Simulation summary

formula; system; theory; H–Si distance (bond to the surface, before recoil) [Å]; Bader charge on the kicked H atom before the kick [e]
H/Si(110) at 1 ML on top Si sites, with an excess of 9.6 H per nm²; recoil ejection of H from the surface, outermost H atom with 1 H-Si bond to the surface, recoil along the outward surface normal, 1.25 nm² cell, 0 K; r2SCAN; 1.49; -0.62